a collision-limit estimate on CCSD(T)//PBE0-D3(BJ) gives the gas-phase reaction SnCl3Br → SnCl2Br + Cl (remark: not checked against measurements) a maximum possible log10 k∞ at 200 °C, k∞ in s⁻¹ of -20.3, a maximum possible log10 k∞ at 300 °C, k∞ in s⁻¹ of -13.7 and a maximum possible log10 k∞ at 400 °C, k∞ in s⁻¹ of -9.1.
a collision-limit estimate on ωB97M(2)//PBE0-D3(BJ) predicts that the gas-phase reaction TaF2(OH)3 → TaF2(OH)2 + OH (remark: not checked against measurements) has a maximum possible log10 k∞ at 200 °C, k∞ in s⁻¹ of -34.8, a maximum possible log10 k∞ at 300 °C, k∞ in s⁻¹ of -25.5 and a maximum possible log10 k∞ at 400 °C, k∞ in s⁻¹ of -19.0.
a collision-limit estimate on ωB97M(2)//PBE0-D3(BJ) predicts that the gas-phase reaction FeCpI(CO)2 → FeI(CO)2 + Cp (remark: not checked against measurements; far from the other functionals; a ground state's spin is unsure) has a maximum possible log10 k∞ at 200 °C, k∞ in s⁻¹ of -33.1, a maximum possible log10 k∞ at 300 °C, k∞ in s⁻¹ of -23.5 and a maximum possible log10 k∞ at 400 °C, k∞ in s⁻¹ of -16.8.
a collision-limit estimate on r2SCAN-D4//PBE0-D3(BJ) gives the gas-phase reaction PMe2(vinyl) → PMe2 + vinyl (remark: not checked against measurements) a maximum possible log10 k∞ at 200 °C, k∞ in s⁻¹ of -16.1, a maximum possible log10 k∞ at 300 °C, k∞ in s⁻¹ of -10.0 and a maximum possible log10 k∞ at 400 °C, k∞ in s⁻¹ of -5.7.
a collision-limit estimate on ωB97M-V//PBE0-D3(BJ) gives the gas-phase reaction GeH4 → GeH3 + H (remark: not checked against measurements) a maximum possible log10 k∞ at 200 °C, k∞ in s⁻¹ of -21.4, a maximum possible log10 k∞ at 300 °C, k∞ in s⁻¹ of -14.7 and a maximum possible log10 k∞ at 400 °C, k∞ in s⁻¹ of -9.9.
a collision-limit estimate on r2SCAN-D4//PBE0-D3(BJ) predicts that the gas-phase reaction LaCl2(OMe) → LaCl2 + OMe (remark: not checked against measurements) has a maximum possible log10 k∞ at 200 °C, k∞ in s⁻¹ of -33.9, a maximum possible log10 k∞ at 300 °C, k∞ in s⁻¹ of -24.9 and a maximum possible log10 k∞ at 400 °C, k∞ in s⁻¹ of -18.5.
a collision-limit estimate on PBE0-D3(BJ) gives the gas-phase reaction GaCl2(OH) → GaCl(OH) + Cl (remark: not checked against measurements) a maximum possible log10 k∞ at 200 °C, k∞ in s⁻¹ of -27.6, a maximum possible log10 k∞ at 300 °C, k∞ in s⁻¹ of -19.8 and a maximum possible log10 k∞ at 400 °C, k∞ in s⁻¹ of -14.4.
a collision-limit estimate on ωB97M-V//PBE0-D3(BJ) predicts that the gas-phase reaction [Bi(OiPr)3]2 → 2 Bi(OiPr)3 (remark: not checked against measurements) has a maximum possible log10 k∞ at 200 °C, k∞ in s⁻¹ of 10.4 and a maximum possible log10 k∞ at 300 °C, k∞ in s⁻¹ of 12.1.
a collision-limit estimate on CCSD(T)//PBE0-D3(BJ) predicts that the gas-phase reaction BH3(NCMe) → BH3 + MeCN (NCMe: acetonitrile) (remark: not checked against measurements) has a maximum possible log10 k∞ at 200 °C, k∞ in s⁻¹ of 8.7, a maximum possible log10 k∞ at 300 °C, k∞ in s⁻¹ of 10.2 and a maximum possible log10 k∞ at 400 °C, k∞ in s⁻¹ of 11.2.
a collision-limit estimate on ωB97M-V//PBE0-D3(BJ) gives the gas-phase reaction Ti(vinyl)4 → Ti(vinyl)3 + vinyl (remark: not checked against measurements) a maximum possible log10 k∞ at 200 °C, k∞ in s⁻¹ of -8.9, a maximum possible log10 k∞ at 300 °C, k∞ in s⁻¹ of -4.1 and a maximum possible log10 k∞ at 400 °C, k∞ in s⁻¹ of -0.7.
a collision-limit estimate on ωB97M-V//PBE0-D3(BJ) predicts that the gas-phase reaction SnCl3(NH2) → SnCl3 + NH2 (remark: not checked against measurements) has a maximum possible log10 k∞ at 200 °C, k∞ in s⁻¹ of -15.1, a maximum possible log10 k∞ at 300 °C, k∞ in s⁻¹ of -9.3 and a maximum possible log10 k∞ at 400 °C, k∞ in s⁻¹ of -5.3.
a collision-limit estimate on PBE0-D3(BJ) predicts that the gas-phase reaction [GaEt]2 → 2 GaEt (remark: not checked against measurements) has a maximum possible log10 k∞ at 200 °C, k∞ in s⁻¹ of 11.8 and a maximum possible log10 k∞ at 300 °C, k∞ in s⁻¹ of 12.9.
a collision-limit estimate on r2SCAN-D4//PBE0-D3(BJ) gives the gas-phase reaction Ag(dmae) → Ag + dmae (dmae: 2-dimethylaminoethoxo) (remark: not checked against measurements) a maximum possible log10 k∞ at 200 °C, k∞ in s⁻¹ of -3.4, a maximum possible log10 k∞ at 300 °C, k∞ in s⁻¹ of 0.1 and a maximum possible log10 k∞ at 400 °C, k∞ in s⁻¹ of 2.6.
a collision-limit estimate on CCSD(T)//PBE0-D3(BJ) predicts that the gas-phase reaction [CdCl2]2 → 2 CdCl2 (remark: not checked against measurements) has a maximum possible log10 k∞ at 200 °C, k∞ in s⁻¹ of 6.3, a maximum possible log10 k∞ at 300 °C, k∞ in s⁻¹ of 8.1 and a maximum possible log10 k∞ at 400 °C, k∞ in s⁻¹ of 9.3.
a collision-limit estimate on r2SCAN-D4//PBE0-D3(BJ) gives the gas-phase reaction NbO(NEtMe)3 → NbO(NEtMe)2 + NEtMe (remark: not checked against measurements) a maximum possible log10 k∞ at 200 °C, k∞ in s⁻¹ of -15.1, a maximum possible log10 k∞ at 300 °C, k∞ in s⁻¹ of -8.8 and a maximum possible log10 k∞ at 400 °C, k∞ in s⁻¹ of -4.4.
a collision-limit estimate on ωB97M(2)//PBE0-D3(BJ) gives the gas-phase reaction LaCl3(NHMe2) → LaCl3 + HNMe2 (remark: not checked against measurements) a maximum possible log10 k∞ at 200 °C, k∞ in s⁻¹ of 3.0, a maximum possible log10 k∞ at 300 °C, k∞ in s⁻¹ of 5.8 and a maximum possible log10 k∞ at 400 °C, k∞ in s⁻¹ of 7.7.
a collision-limit estimate on ωB97M-V//PBE0-D3(BJ) predicts that the gas-phase reaction HfCp2(NEt2)2 → HfCp2(NEt2) + NEt2 (remark: not checked against measurements) has a maximum possible log10 k∞ at 200 °C, k∞ in s⁻¹ of -12.5, a maximum possible log10 k∞ at 300 °C, k∞ in s⁻¹ of -6.7 and a maximum possible log10 k∞ at 400 °C, k∞ in s⁻¹ of -2.6.
a collision-limit estimate on PBE0-D3(BJ) predicts that the gas-phase reaction PMe2(NCO) → PMe2 + NCO (remark: not checked against measurements) has a maximum possible log10 k∞ at 200 °C, k∞ in s⁻¹ of -22.6, a maximum possible log10 k∞ at 300 °C, k∞ in s⁻¹ of -15.5 and a maximum possible log10 k∞ at 400 °C, k∞ in s⁻¹ of -10.4.
a collision-limit estimate on CCSD(T)//PBE0-D3(BJ) predicts that the gas-phase reaction Hf(NMe2)3(OSiMe3) → Hf(NMe2)3 + OSiMe3 (remark: not checked against measurements) has a maximum possible log10 k∞ at 200 °C, k∞ in s⁻¹ of -46.9, a maximum possible log10 k∞ at 300 °C, k∞ in s⁻¹ of -35.3 and a maximum possible log10 k∞ at 400 °C, k∞ in s⁻¹ of -27.1.
a collision-limit estimate on CCSD(T)//PBE0-D3(BJ) predicts that the gas-phase reaction ReCp(CO)2(PF3) → ReCp(CO)2 + PF3 (remark: not checked against measurements) has a maximum possible log10 k∞ at 200 °C, k∞ in s⁻¹ of -12.4, a maximum possible log10 k∞ at 300 °C, k∞ in s⁻¹ of -7.0 and a maximum possible log10 k∞ at 400 °C, k∞ in s⁻¹ of -3.2.
a collision-limit estimate on ωB97M(2)//PBE0-D3(BJ) gives the gas-phase reaction Ba(EtCp)2 → Ba(EtCp) + EtCp (remark: not checked against measurements) a maximum possible log10 k∞ at 200 °C, k∞ in s⁻¹ of -20.5, a maximum possible log10 k∞ at 300 °C, k∞ in s⁻¹ of -13.3 and a maximum possible log10 k∞ at 400 °C, k∞ in s⁻¹ of -8.2.
a collision-limit estimate on PBE0-D3(BJ) predicts that the gas-phase reaction [GeMe2]2 → 2 GeMe2 (remark: not checked against measurements; a structure keeps a stray imaginary mode) has a maximum possible log10 k∞ at 200 °C, k∞ in s⁻¹ of 0.0, a maximum possible log10 k∞ at 300 °C, k∞ in s⁻¹ of 3.2 and a maximum possible log10 k∞ at 400 °C, k∞ in s⁻¹ of 5.4.
a collision-limit estimate on ωB97M(2)//PBE0-D3(BJ) gives the gas-phase reaction SiMe3F → SiMe2F + Me (remark: not checked against measurements) a maximum possible log10 k∞ at 200 °C, k∞ in s⁻¹ of -25.6, a maximum possible log10 k∞ at 300 °C, k∞ in s⁻¹ of -17.8 and a maximum possible log10 k∞ at 400 °C, k∞ in s⁻¹ of -12.4.
a collision-limit estimate on ωB97M-V//PBE0-D3(BJ) predicts that the gas-phase reaction MoF4Cl → MoF4 + Cl (remark: not checked against measurements) has a maximum possible log10 k∞ at 200 °C, k∞ in s⁻¹ of -11.0, a maximum possible log10 k∞ at 300 °C, k∞ in s⁻¹ of -6.2 and a maximum possible log10 k∞ at 400 °C, k∞ in s⁻¹ of -2.8.
a collision-limit estimate on ωB97M(2)//PBE0-D3(BJ) gives the gas-phase reaction [Ga(OtBu)]2 → 2 Ga(OtBu) (remark: not checked against measurements) a maximum possible log10 k∞ at 200 °C, k∞ in s⁻¹ of 7.5, a maximum possible log10 k∞ at 300 °C, k∞ in s⁻¹ of 9.6 and a maximum possible log10 k∞ at 400 °C, k∞ in s⁻¹ of 11.1.
a collision-limit estimate on PBE0-D3(BJ) gives the gas-phase reaction NbCl4(NCO) → NbCl4 + NCO (remark: not checked against measurements) a maximum possible log10 k∞ at 200 °C, k∞ in s⁻¹ of -14.7, a maximum possible log10 k∞ at 300 °C, k∞ in s⁻¹ of -8.8 and a maximum possible log10 k∞ at 400 °C, k∞ in s⁻¹ of -4.7.
a collision-limit estimate on CCSD(T)//PBE0-D3(BJ) gives the gas-phase reaction Zr(NMe2)3(OMe) → Zr(NMe2)3 + OMe (remark: not checked against measurements) a maximum possible log10 k∞ at 200 °C, k∞ in s⁻¹ of -35.2, a maximum possible log10 k∞ at 300 °C, k∞ in s⁻¹ of -25.8 and a maximum possible log10 k∞ at 400 °C, k∞ in s⁻¹ of -19.2.
a collision-limit estimate on ωB97M(2)//PBE0-D3(BJ) predicts that the gas-phase reaction Zn(SiH3)2 → Zn(SiH3) + SiH3 (remark: not checked against measurements) has a maximum possible log10 k∞ at 200 °C, k∞ in s⁻¹ of -12.5, a maximum possible log10 k∞ at 300 °C, k∞ in s⁻¹ of -7.1 and a maximum possible log10 k∞ at 400 °C, k∞ in s⁻¹ of -3.3.
a collision-limit estimate on ωB97M-V//PBE0-D3(BJ) predicts that the gas-phase reaction Ga(SMe)3 → Ga(SMe)2 + SMe (remark: not checked against measurements) has a maximum possible log10 k∞ at 200 °C, k∞ in s⁻¹ of -16.2, a maximum possible log10 k∞ at 300 °C, k∞ in s⁻¹ of -10.0 and a maximum possible log10 k∞ at 400 °C, k∞ in s⁻¹ of -5.6.
a collision-limit estimate on r2SCAN-D4//PBE0-D3(BJ) predicts that the gas-phase reaction ZnHBr → ZnBr + H (remark: not checked against measurements) has a maximum possible log10 k∞ at 200 °C, k∞ in s⁻¹ of -19.1, a maximum possible log10 k∞ at 300 °C, k∞ in s⁻¹ of -12.8 and a maximum possible log10 k∞ at 400 °C, k∞ in s⁻¹ of -8.5.
a collision-limit estimate on ωB97M(2)//PBE0-D3(BJ) predicts that the gas-phase reaction ZrBr → Zr + Br (remark: not checked against measurements; spin-orbit coupling is treated only roughly; a ground state's spin is unsure) has a maximum possible log10 k∞ at 200 °C, k∞ in s⁻¹ of -28.6, a maximum possible log10 k∞ at 300 °C, k∞ in s⁻¹ of -21.1 and a maximum possible log10 k∞ at 400 °C, k∞ in s⁻¹ of -15.8.
a collision-limit estimate on ωB97M-V//PBE0-D3(BJ) gives the gas-phase reaction TaCl4(OiPr) → TaCl4 + OiPr (remark: not checked against measurements) a maximum possible log10 k∞ at 200 °C, k∞ in s⁻¹ of -23.6, a maximum possible log10 k∞ at 300 °C, k∞ in s⁻¹ of -16.0 and a maximum possible log10 k∞ at 400 °C, k∞ in s⁻¹ of -10.7.